formula & system & functional & excess energy per unit surface area vs. the bulk and free H$_{2}$ molecules [J m⁻²] \\
\hline
c-silicon & (0 0 1) surface plane, 12.3 Å film with H-terminated surfaces & DFT (LDA) & 0.354 \\